Compound & System & Method & Remark & Result \\
\hline
the aqueous cleavage of the B-O bond of B(OH)2-OSi(OH)3 (a cluster model of borosilicate glass) by water (helped by ethylenediamine) & 3 further explicit waters, etchant at 1 mol/L, associative path & r2SCAN-D4/SMD//B3LYP-D4 & this method missed its lab check & G(reactant complex) − G(separated reactants) at 25 °C -14.9 kJ/mol; Gibbs free energy change at 25 °C from the separated reactants to transition state 1 (B-O bond-forming step) 22.0 kJ/mol; Gibbs free energy of the first intermediate (adduct) relative to the separated reactants at 25 °C 16.7 kJ/mol; Gibbs free energy change from the separated reactants to the second intermediate, an adduct, at 25 °C -22.8 kJ/mol; ΔG(TS3, B–O cleavage) vs. separated reactants at 25 °C 19.1 kJ/mol; G(product complex) − G(separated reactants) at 25 °C -18.9 kJ/mol \\
aqueous-phase Si–N bond cleavage by H2O in the silicon nitride model cluster Si(NHSiH$_3$)$_3$-NH$_2$ & +3 explicit H2O, pure H2O, associative & r2SCAN-D4/SMD//B3LYP-D4 & this method missed its lab check & G(reactant complex) − G(separated reactants) at 25 °C 13.1 kJ/mol; Gibbs free energy change at 25 °C from the separated reactants to transition state 1 (Si-O bond-forming step) 76.0 kJ/mol; Gibbs free energy of the intermediate (adduct) relative to the separated reactants at 25 °C -1.9 kJ/mol; G(product complex) − G(separated reactants) at 25 °C -47.9 kJ/mol \\
splitting in aqueous solution, by the F⁻ anion with the NH$_4$⁺ cation, of the Si–N bond in the Si(NH$_2$)$_2$F-NHSiH$_3$ cluster used to model silicon nitride & 3 additional explicit water molecules, 1 M preassociated etchant, associative pathway & r2SCAN-D4/SMD//B3LYP-D4 & this method missed its lab check & G(reactant complex) − G(separated reactants) at 25 °C 15.9 kJ/mol; Gibbs free energy change at 25 °C from the separated reactants to transition state 1 (Si-F bond-forming step) 28.8 kJ/mol; Gibbs free energy of the first intermediate (adduct) relative to the separated reactants at 25 °C 1.2 kJ/mol; relative free energy of the second transition structure (H transfer) at 25 °C, with the sum of the isolated reactants set to zero 19.0 kJ/mol; Gibbs free energy change from the separated reactants to the second intermediate, an adduct, at 25 °C 17.8 kJ/mol; ΔG(TS3, Si–N cleavage) vs. separated reactants at 25 °C 25.4 kJ/mol \\
Si–N bond cleavage in Si(NH$_2$)$_3$-NHSiH$_3$ (a silicon nitride cluster model) by HF$_2$⁻ with NH$_4$⁺ in aqueous solution & 3 additional explicit water molecules, 1 M preassociated etchant, associative pathway & ωB97M-V/C-PCM//B3LYP-D4 & this method missed its lab check & G(reactant complex) − G(separated reactants) at 25 °C 22.7 kJ/mol; Gibbs free energy change at 25 °C from the separated reactants to transition state 1 (Si-F bond-forming step) 36.0 kJ/mol; Gibbs free energy of the first intermediate (adduct) relative to the separated reactants at 25 °C -25.1 kJ/mol; Gibbs free energy change from the separated reactants to the second intermediate, an adduct, at 25 °C 3.7 kJ/mol; Gibbs free energy of TS3 (H transfer) relative to the separated reactants at 25 °C 13.8 kJ/mol; Gibbs energy of the third reaction intermediate (adduct) minus the summed Gibbs energies of the individual reactants at 25 °C 15.5 kJ/mol \\
aqueous cleavage of the Zn-O bond of Zn(OH)(H2O)2-OZn(OH)(H2O)2 (a cluster model of an oxide of In, Ga, Zn or Sn, such as IGZO or ITO) by acid hydrolysis with H3O⁺ & hydrolysis reaction, 3 additional explicit waters, etchant concentration 1 mol/L & ωB97M-V/SMD//B3LYP-D4 & this method missed its lab check; a structure keeps a stray imaginary mode; includes the metal's uptake of water; the metal may hold too few waters; forms with a further bridge, which can be much lower, were left out & G(reactant complex) − G(separated reactants) at 25 °C -47.0 kJ/mol \\
aqueous cleavage of the Ge-Si bond of Ge(OSiH3)3-SiH3 (a cluster model of SiGe under its native oxide) by F⁻ & 1 M etchant, 3 more waters treated explicitly, associative channel & LC-ωPBE-D3(BJ)/SMD//B3LYP-D4 & this method missed its lab check & G(reactant complex) − G(separated reactants) at 25 °C 35.9 kJ/mol; Gibbs free energy of the intermediate (adduct) relative to the separated reactants at 25 °C 21.6 kJ/mol; Gibbs energy of the second transition state relative to the separated reactants (Ge-O forms, Ge-Si breaks and H transfer, 25 °C) 181.5 kJ/mol; G(product complex) − G(separated reactants) at 25 °C -1.0 kJ/mol \\
the aqueous cleavage of the Si-O bond of Si(OH)3-OAl(OH)3⁻ (a cluster model of a silicate of Al) by HF with H3O⁺ & 3 further explicit waters, etchant at 1 mol/L, its parts already together, associative path & r2SCAN-D4/SMD//B3LYP-D4 & this method missed its lab check; includes the metal's uptake of water; the metal may hold too few waters; forms with a further bridge, which can be much lower, were left out & G(reactant complex) − G(separated reactants) at 25 °C -46.9 kJ/mol; Gibbs free energy change at 25 °C from the separated reactants to transition state 1 (Si-F bond-forming step) 5.1 kJ/mol; Gibbs free energy of the first intermediate (adduct) relative to the separated reactants at 25 °C -7.3 kJ/mol; Gibbs free energy change from the separated reactants to the second intermediate, an adduct, at 25 °C -23.8 kJ/mol; Gibbs free energy of TS3 (H transfer) relative to the separated reactants at 25 °C -5.2 kJ/mol; Gibbs energy of the third reaction intermediate (adduct) minus the summed Gibbs energies of the individual reactants at 25 °C -9.8 kJ/mol \\
the aqueous cleavage of the Si-N bond of Si(NHSiH3)3-NH2 (a cluster model of silicon nitride) by HF2⁻ & 3 further explicit waters, etchant at 1 mol/L, associative path & LC-ωPBE-D3(BJ)/SMD//B3LYP-D4 & this method missed its lab check & G(reactant complex) − G(separated reactants) at 25 °C 16.2 kJ/mol; Gibbs free energy change at 25 °C from the separated reactants to transition state 1 (Si-F bond-forming step) 40.5 kJ/mol; Gibbs free energy of the intermediate (adduct) relative to the separated reactants at 25 °C -26.9 kJ/mol; relative free energy of TS2 at 25 °C (Si-N cleavage, separated reactants taken as zero) 4.2 kJ/mol; G(product complex) − G(separated reactants) at 25 °C -39.2 kJ/mol \\
aqueous cleavage of the Ge-H bond of GeH(GeH3)2-H (a cluster model of germanium) by HF with H3O⁺ & 3 extra explicit H2O, [preassociated etchant] = 1 M, direct route, no adduct & LC-ωPBE-D3(BJ)/SMD//B3LYP-D4 & this method missed its lab check & G(reactant complex) − G(separated reactants) at 25 °C 26.4 kJ/mol; free energy barrier measured from the isolated reactants at 25 °C for forming Ge–F and breaking Ge–H with 3 H transfers 135.3 kJ/mol; G(product complex) − G(separated reactants) at 25 °C 15.5 kJ/mol \\
the aqueous cleavage of the Si-O bond of Si(OSi(OH)3)2(OH)-OSi(OH)3 (a cluster model of SiO2) by OH⁻ & 3 further explicit waters, etchant at 1 mol/L, associative path & LC-ωPBE-D3(BJ)/SMD//B3LYP-D4 & this method missed its lab check & G(reactant complex) − G(separated reactants) at 25 °C -43.6 kJ/mol; Gibbs free energy of the first intermediate (adduct) relative to the separated reactants at 25 °C 23.0 kJ/mol; Gibbs free energy change from the separated reactants to the second intermediate, an adduct, at 25 °C 2.9 kJ/mol; ΔG(TS3, Si–O cleavage) vs. separated reactants at 25 °C 25.4 kJ/mol; G(product complex) − G(separated reactants) at 25 °C -20.3 kJ/mol \\
Si–N bond cleavage in SiH$_2$(NH$_2$)–NHSiH$_3$ (cluster model of H-rich nitride or polysilazane) by HF in aqueous solution & 1 M etchant, 3 more waters treated explicitly, associative channel & PBE0-D3(BJ)/SMD//B3LYP-D4 & this method missed its lab check & G(reactant complex) − G(separated reactants) at 25 °C 5.8 kJ/mol; Gibbs free energy change at 25 °C from the separated reactants to transition state 1 (Si-F bond-forming step) 19.0 kJ/mol; Gibbs free energy of the first intermediate (adduct) relative to the separated reactants at 25 °C -39.4 kJ/mol; ΔG(TS2) vs. separated reactants (Si–O formation, 2 H transfers, 25 °C) 16.6 kJ/mol; Gibbs free energy change from the separated reactants to the second intermediate, an adduct, at 25 °C -40.3 kJ/mol; G(product complex) − G(separated reactants) at 25 °C -67.3 kJ/mol \\
hydrolysis of the Ge-H bond of GeH(SiH$_3$)$_2$-H (SiGe cluster model) in water & 3 additional explicit water molecules, pure water, direct pathway without an adduct & r2SCAN-D4/SMD//B3LYP-D4 & this method missed its lab check & G(reactant complex) − G(separated reactants) at 25 °C 21.0 kJ/mol; free energy barrier measured from the isolated reactants at 25 °C for forming Ge–O and breaking Ge–H with 4 H transfers 167.7 kJ/mol; G(product complex) − G(separated reactants) at 25 °C 24.6 kJ/mol \\